[DFT (PBEsol)] NiFe2 (space group Fm-3m): ΔEf = 0.56 eV per atom
[DFT (LDA)] orthorhombic ZnGeN2 (space group Pna21): ΔEf = -0.68 eV per atom
[DFT (PBEsol)] trigonal Fe₃Co₂Pt (space group P3̄m1): ΔEf = -0.01 eV per atom
[PBE+D3(BJ)-ATM] hexagonal In₂GaAlS₆ (space group P6̄m2): ΔEf = -0.73 eV per atom